PbCdSn2S4 (space group C2/m) (-1.5% (100) biaxial strain) was studied in PBEsol, where its maximum first-shell Cd–neighbour separation r_max equals 2.753 Å and its strain component in the direction normal to (100) equals 1.792 %.

Within r²SCAN, ordered Cd0.5Zn0.5Te (space group Cm) (-3% (001) biaxial strain) is found to have a maximum first-shell Cd–neighbour separation r_max of 2.829 Å and a strain component in the direction normal to (001) of 2.918 %.

ordered Cd0.75Zn0.25Te (space group Cm) (+3% (001) biaxial strain) was studied in r²SCAN, where its maximum first-shell Cd–neighbour separation r_max equals 2.883 Å and its strain component in the direction normal to (001) equals -3.259 %.

Within PBE+D3(BJ), Cd2Hg2Cl3I5 (space group Pmm2) is found to have a maximum first-shell Cd–neighbour separation r_max of 2.812 Å.

CdMnSe2 (space group Pm) (+2% (100) biaxial strain) was studied in r²SCAN, where its maximum first-shell Cd–neighbour separation r_max equals 2.683 Å and its strain component in the direction normal to (100) equals -1.828 %.

Within PBEsol, CdMnTe2 (space group Cm) (ε_[010] = +0.75%, uniaxial) is found to have a maximum first-shell Cd–neighbour separation r_max of 2.802 Å and a mean ε_trans of -0.278 %.

Within r²SCAN, PbCd5S2Se4 (space group Cm) (ε_[010] = +1.5%, uniaxial) is found to have a maximum first-shell Cd–neighbour separation r_max of 2.705 Å and a mean ε_trans of -0.492 %.

Cd4SSe3 (space group Cm) (+1% uniaxial strain along [010]) was studied in PBEsol, where its maximum first-shell Cd–neighbour separation r_max equals 2.638 Å and its mean ε_trans equals -0.367 %.

ordered Cd0.25Zn0.75S0.5Te0.5 (space group Cmm2) (-1% (010) biaxial strain) was studied in r²SCAN, where its maximum first-shell Cd–neighbour separation r_max equals 2.747 Å and its strain component in the direction normal to (010) equals 0.797 %.

ordered Cd0.5Zn0.5O (space group Cm) (-2% (001) biaxial strain) was studied in PBE, where its maximum first-shell Cd–neighbour separation r_max equals 2.250 Å and its strain component in the direction normal to (001) equals 2.300 %.

ordered Cd0.75Zn0.25S (space group Pm) (+1% (001) biaxial strain) was studied in PBEsol, where its maximum first-shell Cd–neighbour separation r_max equals 2.558 Å and its strain component in the direction normal to (001) equals -0.845 %.

Within r²SCAN, ordered Cd0.5Hg0.5S0.5Te0.5 (space group Pmm2) is found to have a maximum first-shell Cd–neighbour separation r_max of 2.811 Å.

Within r²SCAN+D3(BJ), Mg2CdSn5O8 (space group Pm) (4 GPa) is found to have a maximum first-shell Cd–neighbour separation r_max of 2.266 Å and a ΔV/V0 of -8.152 %.

Within r²SCAN, ordered Mg0.5Cd0.5ZnSiO4 (space group C2) (-1% (010) biaxial strain) is found to have a maximum first-shell Cd–neighbour separation r_max of 2.147 Å.

Within PBE, ordered Cd0.5Zn0.5PtF6 (space group P-1) (-1.5% (001) biaxial strain) is found to have a maximum first-shell Cd–neighbour separation r_max of 2.263 Å and a strain component in the direction normal to (001) of 1.676 %.

Within PBEsol, Mg2CdZn3O6 (space group Cm) (+1% biaxial strain in the (001) plane) is found to have a maximum first-shell Cd–neighbour separation r_max of 2.166 Å and a strain component in the direction normal to (001) of -1.547 %.